{"compound": "tetragonal Ta4WMn(100) slab", "space_group": "P4/mmm", "system": "top layer a half layer of Ta2W, then Ta2Mn", "method": "r²SCAN", "isotropic surface stress f (tensile positive) [N/m]": 2.7}
{"compound": "FeSi-type PtGa(210) slab", "system": "top layer PtGa, then PtGa and PtGa", "method": "r²SCAN", "isotropic surface stress f (tensile positive) [N/m]": 3.2}
{"compound": "Ce3Ga", "space_group": "Pm-3m", "system": "(100) surface, ending in half a plane of Ce over CeGa", "method": "r²SCAN", "isotropic surface stress f (tensile positive) [N/m]": 1.8}
{"compound": "trigonal Bi2In2Te5(10-10) slab", "space_group": "P-3m1", "system": "top layer BiTe2, then In2Te", "method": "r²SCAN+rVV10", "isotropic surface stress f (tensile positive) [N/m]": 0.9}
{"compound": "rhombohedral Ca2Ir3O8(0001) slab", "space_group": "R-3m", "system": "top layer Ca, then 3 O", "method": "r²SCAN", "isotropic surface stress f (tensile positive) [N/m]": -0.7}
{"compound": "rhombohedral Ag3AsSe3(11-20) slab", "space_group": "R3c", "system": "top layer Ag, then AgSe", "method": "r²SCAN", "isotropic surface stress f (tensile positive) [N/m]": -0.6}
{"compound": "tetragonal Sc2MgGa2(201) slab", "space_group": "P4/mbm", "system": "top layer Ga, then Sc", "method": "r²SCAN", "isotropic surface stress f (tensile positive) [N/m]": 0.8}
{"compound": "rhombohedral TlAgO2(01-12) slab", "space_group": "R-3m", "system": "top layer O, then TlAg", "method": "r²SCAN", "isotropic surface stress f (tensile positive) [N/m]": 1.1}
{"compound": "orthorhombic Cs2Li3GaO4(010) slab", "space_group": "Ibam", "system": "top layer Li, then Cs", "method": "r²SCAN", "isotropic surface stress f (tensile positive) [N/m]": 0.4}
{"compound": "Ti4SiN2", "space_group": "Cmcm", "system": "(130) surface, ending in Si over Ti", "method": "r²SCAN", "isotropic surface stress f (tensile positive) [N/m]": 3.0}
{"compound": "tetragonal SmPd2Ge2(001) slab", "space_group": "I4/mmm", "system": "top layer a half layer of Sm, then Ge", "method": "r²SCAN", "isotropic surface stress f (tensile positive) [N/m]": 0.9}
{"compound": "hexagonal SmAuSn(10-10) slab", "space_group": "P63mc", "system": "top layer a half layer of Sm, then AuSn", "method": "r²SCAN", "isotropic surface stress f (tensile positive) [N/m]": -0.1}
{"compound": "SbN2F5", "space_group": "Immm", "system": "(001) surface, ending in 2 F over SbN2F", "method": "r²SCAN+rVV10", "isotropic surface stress f (tensile positive) [N/m]": 0.0}
{"compound": "MnPS3", "space_group": "C2/m", "system": "(011) surface, ending in half a plane of S over half a plane of S, MnP, half a plane of S and 2 S", "method": "r²SCAN+rVV10", "isotropic surface stress f (tensile positive) [N/m]": 0.2}
{"compound": "hexagonal SrNi2Al9(20-21) slab", "space_group": "P6/mmm", "system": "top layer NiAl, then 2 Al", "method": "r²SCAN", "isotropic surface stress f (tensile positive) [N/m]": 2.0}
{"compound": "monoclinic Sc5Se6(10-1) slab", "space_group": "C2/m", "system": "top layer Sc5Se6, then Sc5Se6", "method": "r²SCAN", "isotropic surface stress f (tensile positive) [N/m]": 1.4}
{"compound": "γ′-Pt3Al(111) slab", "system": "top layer Pt3Al, then Pt3Al", "method": "r²SCAN", "isotropic surface stress f (tensile positive) [N/m]": 2.6}
{"compound": "zinc-blende CdSe", "space_group": "F-43m", "system": "(110) surface, ending in CdSe over CdSe", "method": "r²SCAN+rVV10", "isotropic surface stress f (tensile positive) [N/m]": 0.3}
{"compound": "orthorhombic Ba3Al2As4(001) slab", "space_group": "Pnma", "system": "top layer Ba, then As", "method": "r²SCAN+rVV10", "isotropic surface stress f (tensile positive) [N/m]": 0.5}
{"compound": "tetragonal PdPb2(110) slab", "space_group": "I4/mcm", "system": "top layer a half layer of Pb, then Pb", "method": "r²SCAN", "isotropic surface stress f (tensile positive) [N/m]": 1.3}
{"compound": "Rh2MnSb", "space_group": "I4/mmm", "system": "(112) surface, ending in Rh2MnSb over Rh2MnSb", "method": "r²SCAN", "isotropic surface stress f (tensile positive) [N/m]": 2.3}
{"compound": "orthorhombic Y6Co2Ga(101) slab", "space_group": "Immm", "system": "top layer a half layer of Ga, then YCo", "method": "r²SCAN", "isotropic surface stress f (tensile positive) [N/m]": 0.5}
{"compound": "monoclinic V3Te4(20-1) slab", "space_group": "C2/m", "system": "top layer Te, then VTe", "method": "r²SCAN", "isotropic surface stress f (tensile positive) [N/m]": 0.9}
{"compound": "monoclinic CuNb13O33(100) slab", "space_group": "C2/m", "system": "top layer a half layer of O, then Nb, O, a half layer of O, NbO, O, a half layer of O and NbO2", "method": "r²SCAN", "isotropic surface stress f (tensile positive) [N/m]": 3.3}
{"compound": "C15 HfNi2(110) slab", "space_group": "Fd-3m", "system": "top layer a half layer of Ni, then HfNi", "method": "r²SCAN", "isotropic surface stress f (tensile positive) [N/m]": 0.8}
{"compound": "rhombohedral Ti2AlN(10-11) slab", "space_group": "R-3m", "system": "top layer a half layer of Al, then Ti", "method": "r²SCAN", "isotropic surface stress f (tensile positive) [N/m]": 1.2}
{"compound": "AlB2-type TaB2(10-11) slab", "space_group": "P6/mmm", "system": "top layer B, then Ta", "method": "r²SCAN", "isotropic surface stress f (tensile positive) [N/m]": 5.6}
{"compound": "tetragonal Sc5NiZn4(105) slab", "space_group": "P4/mmm", "system": "top layer Sc5NiZn4, then Sc5NiZn4", "method": "r²SCAN", "isotropic surface stress f (tensile positive) [N/m]": 1.5}
{"compound": "hexagonal Ru2B3(10-11) slab", "space_group": "P63/mmc", "system": "top layer B, then B and RuB", "method": "r²SCAN", "isotropic surface stress f (tensile positive) [N/m]": 1.0}
{"compound": "LaMgNiSn2", "space_group": "P4/nmm", "system": "(001) surface, ending in half a plane of Mg over Sn", "method": "r²SCAN", "isotropic surface stress f (tensile positive) [N/m]": 0.6}
{"compound": "monoclinic La2Fe2Si2C(001) slab", "space_group": "C2/m", "system": "top layer La, then Si", "method": "r²SCAN", "isotropic surface stress f (tensile positive) [N/m]": 0.9}
{"compound": "orthorhombic Ti2BN(110) slab", "space_group": "Cmcm", "system": "top layer Ti, then N, Ti and B", "method": "r²SCAN", "isotropic surface stress f (tensile positive) [N/m]": -0.2}